First-principles data

## cubic strontium titanium trioxide, gold interstitial
r2SCAN with HSE06 band edges results
remark: a lower state may be missing; such peaks were too low in GaN
emission peak energy for radiative hole capture in charge state +1: 0.70 eV

## cubic calcium difluoride, gold interstitial
r2SCAN with HSE06 band edges results
remark: a lower state may be missing; the guest may have taken a host atom's site; such peaks were too low in GaN
emission peak energy for radiative hole capture in charge state -1: 3.54 eV

## LiNbO3-type lithium metatantalate, nickel-for-tantalum substitution
r2SCAN with HSE06 band edges results
remark: a charge may not be stable; such peaks were too low in GaN; this method missed its lab check on levels
luminescence peak if a centre of charge -2 captures an electron radiatively: 2.02 eV

## ordered In₀.₂₅Al₀.₇₅P in P-43m, nitrogen interstitial, ordered phase of the alloy
r2SCAN with HSE06 band edges results
remark: a lower state may be missing; such peaks were too low in GaN
emission peak energy for radiative hole capture in charge state -1: 0.87 eV